Calculated properties

We ran r2SCAN+D3(BJ) on FeB-type GeZr and found that its D(E) averaged from about 0.4 eV below to about 0.4 eV above E$_F$ is 0.291 states/eV per atom. When a $\mathrm{Zr_{Ti}}$ center (site 3 of 3) in C$_5$HfNbTi$_3$ [No. 160] (1/12 substitution) is calculated with r2SCAN, the D(E) averaged from about 0.4 eV below to about 0.4 eV above E$_F$ is 0.211 states/eV per atom.